formula; symmetry; system; method; remark; result
RbAu3Si; R3; As substituting for Si, 1 in 7; r²SCAN; -; ΔE_sub 0.21 eV
ordered CuAlSe0.5Te1.5; C2; -; r²SCAN; -; "calculated maximum gap around the Fermi energy 1.431 eV; calculated HOMO-LUMO gap 1.431 eV"
CaY2Pd (110); P4/mmm; 5.0 Å film; PBEsol; -; electron work function 2.88 eV
Ti2CuSn; P4/mmm; neutral Sn on the Ti site, 32-atom cell, from the pure elements; HSE06; doubtful: it includes the strain energy of another functional's geometry; formation energy E_f 0.69 eV